First-principles data

We ran DFT (r2SCAN) on orthorhombic La$_{2}$YAu in Imm2 and found that its d$_{NN}$(Y–Au) is 2.93 Å and its d$_{NN}$(La–Au) is 3.21 Å.
When Li3NdPm2Te6 in C2/m is calculated with r2SCAN+rVV10, the d$_{NN}$(Li–Te) is 3.05 Å, the d$_{NN}$(Pm–Te) is 3.14 Å and the d$_{NN}$(Nd–Te) is 3.16 Å.
When orthorhombic Sm$_{3}$Zn$_{11}$ in Immm is calculated with DFT (r2SCAN), the nearest-neighbour spacing d(Zn–Zn) is 2.47 Å and the d$_{NN}$(Sm–Zn) is 3.03 Å.
We ran DFT (r2SCAN) on Hf2MnCo in P4/mmm and found that its d$_{NN}$(Hf–Mn) is 2.71 Å and its d$_{NN}$(Hf–Co) is 2.74 Å.
When monoclinic Pd$_{4}$Pt$_{3}$Sn in C2/m is calculated with DFT (r2SCAN), the d$_{NN}$(Pd–Pt) is 2.77 Å and the d$_{NN}$(Pd–Sn) is 2.79 Å.
When orthorhombic GdCrS$_{3}$ in Pnma is calculated with DFT (r2SCAN), the d$_{NN}$(Cr–S) is 2.36 Å and the d$_{NN}$(Gd–S) is 2.88 Å.
When CsAtCl6 in R-3m is calculated with r2SCAN+rVV10, the d$_{NN}$(At–Cl) is 2.55 Å and the d$_{NN}$(Cs–Cl) is 3.62 Å.
We ran DFT (r2SCAN) on orthorhombic Ti$_{4}$CoC$_{2}$ in Cmcm and found that its d$_{NN}$(Ti–C) is 2.12 Å and its d$_{NN}$(Ti–Co) is 2.37 Å.
We ran DFT (r2SCAN) on monoclinic Y$_{5}$CuW$_{8}$O$_{32}$ in C2 and found that its d$_{NN}$(W–O) is 1.75 Å, its d$_{NN}$(Cu–O) is 2.13 Å and its d$_{NN}$(Y–O) is 2.18 Å.
We ran DFT (r2SCAN) on orthorhombic YIr$_{2}$Al$_{4}$ in Pnma and found that its d$_{NN}$(Ir–Al) is 2.49 Å and its d$_{NN}$(Y–Al) is 3.00 Å.
We ran DFT (r2SCAN) on hexagonal ScCoZn in P-62m and found that its d$_{NN}$(Co–Zn) is 2.46 Å and its d$_{NN}$(Sc–Co) is 2.70 Å.
When triclinic C$_{18}$H$_{16}$O$_{6}$ in P-1 is calculated with r2SCAN+rVV10, the d$_{NN}$(C–H) is 1.08 Å, the d$_{NN}$(C–O) is 1.23 Å and the nearest-neighbour spacing d(C–C) is 1.38 Å.
We ran r2SCAN+U on monoclinic Co$_{2}$P$_{5}$O$_{15}$ in P2/c and found that its d$_{NN}$(P–O) is 1.47 Å and its d$_{NN}$(Co–O) is 1.94 Å.
When rhombohedral Au$_{6}$Zn$_{8}$Sn in R-3 is calculated with DFT (r2SCAN), the d$_{NN}$(Au–Zn) is 2.54 Å and the d$_{NN}$(Au–Sn) is 2.79 Å.
When CuHgZnF6 in C2/c is calculated with r2SCAN+U, the d$_{NN}$(Cu–F) is 1.92 Å, the d$_{NN}$(Zn–F) is 2.01 Å and the d$_{NN}$(Hg–F) is 2.16 Å.
When trigonal FePtGaO$_{6}$ in P-31c is calculated with r2SCAN+U, the d$_{NN}$(Pt–O) is 1.95 Å, the d$_{NN}$(Ga–O) is 1.96 Å and the d$_{NN}$(Fe–O) is 2.04 Å.
We ran r2SCAN+rVV10 on Sn(NH3)2F4 in P21/c and found that its d$_{NN}$(N–H) is 1.02 Å, its d$_{NN}$(H–F) is 1.84 Å and its d$_{NN}$(Sn–F) is 1.97 Å.
When tetragonal Sc$_{9}$In$_{2}$Al in P4/mmm is calculated with DFT (r2SCAN), the d$_{NN}$(Sc–Al) is 3.14 Å, the nearest-neighbour spacing d(Sc–Sc) is 3.14 Å and the d$_{NN}$(Sc–In) is 3.18 Å.
When rhombohedral K$_{2}$AgAsBr$_{6}$ in R-3 is calculated with r2SCAN+rVV10, the d$_{NN}$(As–Br) is 2.65 Å, the d$_{NN}$(Ag–Br) is 2.78 Å and the d$_{NN}$(K–Br) is 3.28 Å.
We ran r2SCAN+U on CoMnPtO6 in P-31c and found that its d$_{NN}$(Co–O) is 1.88 Å, its d$_{NN}$(Mn–O) is 1.93 Å and its d$_{NN}$(Pt–O) is 1.97 Å.
We ran DFT (r2SCAN) on LaPt3Si2 in C2/m and found that its d$_{NN}$(Pt–Si) is 2.40 Å and its d$_{NN}$(La–Pt) is 3.12 Å.
We ran DFT (r2SCAN) on triclinic Ag$_{2}$InAsS$_{4}$ in P1 and found that its d$_{NN}$(As–S) is 2.29 Å, its d$_{NN}$(In–S) is 2.47 Å and its d$_{NN}$(Ag–S) is 2.58 Å.
When C10H12Br4CuN2 in C2/c is calculated with r2SCAN+rVV10, the d$_{NN}$(N–H) is 1.03 Å, the d$_{NN}$(H–C) is 1.08 Å and the d$_{NN}$(Cu–Br) is 2.38 Å.
We ran DFT (r2SCAN) on tetragonal Ni$_{14}$GaGe in P4/mmm and found that its nearest-neighbour spacing d(Ni–Ni) is 2.45 Å, its d$_{NN}$(Ni–Ga) is 2.49 Å and its d$_{NN}$(Ni–Ge) is 2.49 Å.
When ScTi2Al3 in Imma is calculated with DFT (r2SCAN), the d$_{NN}$(Ti–Al) is 2.83 Å, the nearest-neighbour spacing d(Ti–Ti) is 2.84 Å, the nearest-neighbour spacing d(Al–Al) is 2.86 Å and the d$_{NN}$(Sc–Ti) is 2.86 Å.
When triclinic MgSe$_{2}$O$_{7}$ in P-1 is calculated with DFT (r2SCAN), the d$_{NN}$(Se–O) is 1.61 Å and the d$_{NN}$(Mg–O) is 2.05 Å.
We ran r2SCAN+rVV10 on AgH4Te in C2/m and found that its nearest-neighbour spacing d(H–H) is 0.75 Å, its d$_{NN}$(Ag–H) is 2.49 Å and its nearest-neighbour spacing d(Te–Te) is 2.77 Å.
When triclinic C$_{14}$H$_{13}$N$_{5}$O$_{5}$ in P-1 is calculated with r2SCAN+rVV10, the d$_{NN}$(C–H) is 1.08 Å, the d$_{NN}$(H–N) is 1.08 Å, the d$_{NN}$(C–O) is 1.21 Å, the d$_{NN}$(O–N) is 1.23 Å, the d$_{NN}$(C–N) is 1.29 Å and the nearest-neighbour spacing d(N–N) is 1.33 Å.
When hexagonal La$_{2}$YAg$_{6}$ in P6/mmm is calculated with DFT (r2SCAN), the nearest-neighbour spacing d(Ag–Ag) is 2.73 Å, the d$_{NN}$(Y–Ag) is 3.27 Å and the d$_{NN}$(La–Ag) is 3.31 Å.
We ran r2SCAN+rVV10 on orthorhombic cesium aluminum chloride in Pnma and found that its d$_{NN}$(Al–Cl) is 2.14 Å and its d$_{NN}$(Cs–Cl) is 3.52 Å.
When rhombohedral Na$_{2}$HfTe$_{3}$O$_{12}$ in R-3m is calculated with DFT (r2SCAN), the d$_{NN}$(Te–O) is 1.88 Å, the d$_{NN}$(Hf–O) is 2.06 Å and the d$_{NN}$(Na–O) is 2.58 Å.
We ran DFT (r2SCAN) on monoclinic Y$_{6}$GeSe$_{2}$S$_{3}$ in C2/m and found that its d$_{NN}$(Y–S) is 2.77 Å, its d$_{NN}$(Y–Ge) is 2.81 Å and its d$_{NN}$(Y–Se) is 2.91 Å.